When a (101) film of CrAl4 (about 12 Å thick ({215} on the underlying tetragonal axes), with In for the outermost Al) is calculated with PBEsol+DMFT, the largest persistent d-electron local moment in the paramagnet is 2.677 μB and the largest instantaneous d-shell magnetic moment is 3.168 μB.